Calculated properties

Calculations on ordered Rb0.5Cs0.25K0.25AgS [No. 12] (under biaxial strain of +1% in the (100) plane) with CHGNet 0.3.0 (machine-learned potential) yield a min. optical phonon freq. at Γ (imag. as negative) of 29.57 cm^-1.
With r2SCAN, we obtain for InAl2N3 [No. 44] an average volume per atom of 12 A^3/atom.
With r2SCAN, we obtain for α-AgAlO2 (+2.4% (10-10) biaxial strain, out-of-plane dimension fixed) a ΔE vs. the undeformed cell of 17.52 meV/atom and an avg. in-plane stress (+ = tension) of 9.950 GPa.
With r2SCAN, we obtain for ordered ZnSe0.25Te0.75 [No. 160] a min. optical phonon freq. at Γ (imag. as negative) of 36.19 cm^-1, an orientation-averaged phonon thermal conductivity at 300 K of 9.636 W m-1 K-1, an in-plane (⊥ c) lattice thermal conductivity at 300 K of 9.807 W m-1 K-1 and an average κ_L at 300 K (isotopically pure) of 9.992 W m-1 K-1.